DFT results

Task: estimate the rev-vdW-DF2 result for pyridine adsorbed on Ru(0001), with a quarter layer of O in hcp hollows (2×2) (coverage 0.99 × 10¹⁴ cm⁻², molecular state).
Answer: shortest bond from adsorbate N to surface Ru 2.22 Å